First-principles data

## HfZrSe4I4 (space group P1)
vdW-DF results
remark: doubtful: it includes the strain energy of another functional's geometry
energy relative to the composition-weighted average of ZrSe2I2 and HfSe2I2 in their P-1 forms: 0.242 meV atom⁻¹